HSE06@PBE run on Na2Zn2CSe (P4mm), uniaxial strain ∥ [001]: +2.4% finished: calculated smallest direct gap = 1.266 eV
PBE0@PBE run on ordered Hf0.5Zr0.5Se2 (I41/a) finished: calculated VBM–CBM gap = 2.26 eV
PBEsol run on NbW2Mo3 (C2/m), +0.8% biaxial strain in the (010) plane finished: density of states N(E) averaged over approximately EF ± 0.2 eV = 0.465 states/eV per atom, strain-induced change in total energy = 2.534 meV/atom, mean in-plane stress σ∥ (positive = tensile) = 3.479 GPa
LDA run on MnPSe3 (manganese selenophosphate), atomically thin sheet (remark: not the ground state) finished: net spin moment = 0.90 μ_B/atom
r²SCAN run on ordered Ge0.2Si0.8C (I-4m2), +2.4% (001) biaxial strain finished: calculated VBM–CBM gap = 1.52 eV
MACE-MPA-0 (machine-learned potential) run on Sn3Si5 (P-43m), +1.2% uniaxial strain along [111] finished: mean atomic volume = 25.8 Å³/atom
PBE run on ordered Mg0.5Cd0.5Se (R3m) finished: a-axis length = 4.315 Å, c-axis length = 21.07 Å, density = 4.322 g/cc, nearest-neighbor distance averaged over all atoms = 2.619 Å, minimum first-shell distance around Se = 2.598 Å, maximum first-shell bond length around selenium = 2.679 Å
MACE-MPA-0 (machine-learned potential) run on ordered MgSn0.5Si0.5N2 (Aem2) finished: ΔEf = -0.74 eV per atom
PBEsol run on IrFeCTe (Pmn21) finished: mean atomic volume = 14.7 Å³/atom
PBE run on ordered Al0.5Sc0.5N (P4/mmm) finished: density = 4.087 g/cc, nearest-neighbor distance averaged over all atoms = 2.162 Å, a-axis length = 3.058 Å, c-axis length = 4.344 Å, average Al-site bond length (6 nearest neighbors) = 2.165 Å
PBEsol run on Ti2NbCP2 (P3m1) finished: calculated VBM–CBM gap = 0.00 eV
PBEsol run on ordered In0.5Al1.5O3 (R-3) finished: elastic stiffness coefficient c33 = 300.5 GPa, elastic stiffness coefficient c44 = 61.02 GPa